Simulation summary

formula  space group  system  theory  remark  defect formation enthalpy ΔHf [eV]
triclinic PdMg11Ca  P-1  neutral interstitial He, 26-atom cell, chemical potentials of the pure elements  r²SCAN  -  1.43
tetragonal Rh2LaCa  P4/mmm  neutral missing La atom, 32-atom cell, chemical potentials of the pure elements  HSE06  doubtful: it includes the strain energy of another functional's geometry  3.89
orthorhombic Ga2Zn3Si3N8  Cmm2  neutral missing N atom (next to 1 Ga and 3 Si), 32-atom cell, chemical potentials of the pure elements  r²SCAN+D4  -  5.59
InGa3Al2Sb6  C2  neutral Ga vacancy (site 2 of 3), 36-atom cell, from the pure elements  HSE06  doubtful: it includes the strain energy of another functional's geometry  3.13
orthorhombic Al6CuNi2Pt3  Cmmm  neutral missing Al atom (next to 6 Al, 4 Ni and 4 Pt), 24-atom cell, chemical potentials of the pure elements  AM05  doubtful: it includes the strain energy of another functional's geometry  2.28
trigonal AuV8Ta3  P3m1  neutral missing Ta atom (next to 1 Au, 3 Ta and 12 V), 36-atom cell, chemical potentials of the pure elements  PBEsol  -  5.17
Zn4S3Te  R3m  neutral Zn vacancy (site 4 of 4), 32-atom cell, from the pure elements  SCAN+rVV10  doubtful: it includes the strain energy of another functional's geometry  3.18
triclinic ordered Ga0.125Al0.875Sb  P1  neutral missing Al atom (site 2 of 7), 48-atom cell, chemical potentials of the pure elements  optB88-vdW  doubtful: it includes the strain energy of another functional's geometry  2.56
trigonal Ir3Sc3Ge2Si  P31m  neutral Sc-on-Ir antisite, 27-atom cell, chemical potentials of the pure elements  rev-vdW-DF2  doubtful: it includes the strain energy of another functional's geometry  0.95
trigonal Ga3PdCa3Ge2  P31m  neutral Ge-on-Pd antisite, 54-atom cell, chemical potentials of the pure elements  r²SCAN  -  0.89
orthorhombic Zn2CdTe3  C222_1  neutral missing Te atom (next to 2 Cd and 2 Zn), 24-atom cell, chemical potentials of the pure elements  MACE-MPA-0 (machine-learned potential)  -  2.48
BaAuAl6  P4/mmm  neutral Al interstitial, 32-atom cell, from the pure elements  PBEsol  -  1.10